DFT results

Compound	Symmetry	System	Functional	Result
Zr₃WN₆	Iba2, #45	-	r2SCAN+rVV10	net moment 0.00 μB per atom
AlB2-type titanium diboride	-	(11-22) facet	r²SCAN	surface energy 3.43 J/m²